Calculated properties

According to r2SCAN meta-GGA, tetragonal Ti3Zn2Ga in P4/mmm has a lattice constant a of 2.814 Å, a lattice constant c of 11.56 Å, a density of 6.242 g/cm³, a mean distance to the nearest neighbour of 2.766 Å and a shortest distance between two atoms of 2.762 Å.